| compound | symmetry | case | theory | result | measured |
|---|---|---|---|---|---|
| tetragonal AgGa₅Se₄S₄ | P-42m, No. 111 | - | r2SCAN meta-GGA | optical dielectric constant calculated with r2SCAN 6.40 | - |
| orthorhombic LiY₂Sn₆ | Cmmm, No. 65 | - | r2SCAN meta-GGA | formation energy -0.46 eV per atom | - |
| BaMnO4 | Pnma | - | r2SCAN meta-GGA | formation energy -2.21 eV per atom | formation enthalpy -1225.9 kJ/mol (single crystal, 298 K) |
| orthorhombic ordered Mg₀.₅Cd₀.₅O | Pna2₁, No. 33 | temperature: 900, bands: hse06, carriers: electrons, doping: 19 | AMSET without the carriers' screening of phonons (r2SCAN's bands fitted to HSE06's, with spin-orbit coupling) | electron mobility at 900 K (AMSET) 15 cm²/(V s); electron mobility μe at 900 K along the second-highest-mobility axis (AMSET) 15 cm²/(V s); relative contribution of polar optical phonons to electron scattering in the pure crystal at 900 K 90 %; polar optical phonon scattering rate of electrons in the pure crystal at 900 K 303.7 per ps; electron mobility at n = 10¹⁹ cm⁻³ and 900 K (AMSET) 14 cm²/(V s); AMSET n-type conductivity at 900 K for n = 10¹⁹ cm⁻³ 22 S/cm | - |
| Rb2SnO2 | P212121 | - | r2SCAN+rVV10 | rigidity modulus 16 GPa; Young's modulus (Y) 39 GPa | - |
| tetragonal Nb₅Mo | P4/mmm, No. 123 | - | r2SCAN+rVV10 | plasma frequency anisotropy ωp,mid/ωp,max along the principal axes 1; total solar absorptance of a smooth, flat surface 31 %; luminous transmittance in daylight (200 nm film) 0.00 %; LSPR quality factor −ε′/ε″ (λ = 555 nm) 0.06; optical reflectance for 555 nm light 57 %; reflectance contrast between polarisations at 555 nm 1 points | - |
| tetragonal ordered Hf₀.₅Ti₀.₅N | P4/mmm, No. 123 | - | r2SCAN meta-GGA | resistivity ρ at 300 K 23.1 μΩ cm | - |
| orthorhombic KTbZnTe₃ | Cmcm, No. 63 | - | r2SCANh | volumetric mass density 5.32 g/cc; decomposition energy ΔEd (compound minus competing phases) 18 meV atom⁻¹ | - |